At the r²SCAN+rVV10 level, SrZn₂O₃ (#71) shows a crystallographic density Dx of 6.06 g cm⁻³, a decomposition energy ΔEd (compound minus competing phases) of 24 meV/atom and an atomisation energy per atom of 4.43 eV per atom. According to r²SCAN, Al8BC5 (R-3m) has a crystallographic density Dx of 2.88 g cm⁻³, a decomposition energy ΔEd (compound minus competing phases) of 59 meV/atom, an atomisation energy per atom of 5.37 eV per atom and a N(EF) of 0.22 per eV per atom. At the r²SCAN+rVV10 level, cassiterite (stannic oxide) shows a crystallographic density Dx of 6.95 g cm⁻³ and an atomisation energy per atom of 5.01 eV per atom. As measured, it has a density of 6.85 g/cm³ (rutile) and a cohesive energy of 4.7372 eV per atom (tetragonal, 0 K). According to r²SCAN+U, Ga₇RhTi₈F₄₈ (#2) has a crystallographic density Dx of 3.92 g cm⁻³ and a decomposition energy ΔEd (compound minus competing phases) of 35 meV/atom.